Simulation summary

crystal; symmetry; method; formation energy from the elements [eV atom⁻¹]
Pb2MgSe2Te; Immm; DFT-PBEsol; -0.6